{"formula": "beta-Si3N4", "sg": "P63/m", "case": "Si on N's site next to interstitial O, charge 0, spin 1/2, on the N site with 3 Si at a mean 1.74 Å, about C1 symmetry, nucleus: N with 3 Si at 1.72 to 1.75 Å, 3.33 Å from the atom with the most spin", "xc": "HSE06", "remark": "this charge is never the stable one", "¹⁴N isotropic hyperfine coupling constant [MHz]": 3.62, "axial part b of the ¹⁴N hyperfine interaction (A∥ = a_iso + 2b) [MHz]": 1.19, "¹⁴N nuclear quadrupole coupling constant [MHz]": -2.29, "η_EFG": 0.18, "net spin within the atom's Voronoi cell [electrons]": 0.031, "l = 0 projected spin population in the atom's PAW sphere [electrons]": 0.001}
{"formula": "isolated Te⁰–Au⁰ atom pair", "case": "lowest-energy state found, zero impact parameter, as a function of c.m. collision energy", "xc": "scalar-relativistic r2SCAN", "remark": "not checked against measurements", "minimum internuclear distance at a collision energy of 1 eV [Å]": 1.972, "minimum internuclear distance at a collision energy of 3 eV [Å]": 1.895, "minimum internuclear distance at a collision energy of 10 eV [Å]": 1.737, "minimum internuclear distance at a collision energy of 30 eV [Å]": 1.533, "minimum internuclear distance at a collision energy of 100 eV [Å]": 1.274, "minimum internuclear distance at a collision energy of 300 eV [Å]": 1.028}